| Crystal | Symmetry | System | Functional | E$_{surf}$ [J m-2] |
|---|---|---|---|---|
| ScNb2B4 | Immm | (010) surface, 8.4 Å film | r2SCAN+rVV10 | 4.2 |